DFT results

amorphous HfO2 with 6.7×10¹⁴ OH/cm², SiCl4 adsorbed, lateral cell area: 1.19 nm² / r2SCAN+rVV10 (remark: not checked against measurements; one patch of a glass that a learned potential made) / non-dissociative adsorption energy (negative if bound) -1.48 eV
TiN (100), bare, (ethylcyclopentadienyl)(pyrrolyl)ruthenium adsorbed on a full inhibitor layer of butanethiol (bound by BuSH → C4H9S* + ½ H2; 5.6 per nm²), less one molecule per cell,, lateral cell area: 1.78 nm² / optB88-vdW//r2SCAN+rVV10 (remark: not checked against measurements; the reference layer relaxed to a lower form) / non-dissociative adsorption energy (negative if bound) -0.72 eV